| formula | space group | system | method | remark | energy of formation [eV] |
|---|---|---|---|---|---|
| Ga2AlAs2Sb | Pm, no. 6 | neutral Ga vacancy (site 4 of 4), 24-atom cell, from the pure elements | SCAN+rVV10 | doubtful: it includes the strain energy of another functional's geometry | 2.38 |
| PtSnS | Pca21, no. 29 | neutral Pt vacancy, 24-atom cell, from the pure elements | GGA-PBEsol | - | 2.81 |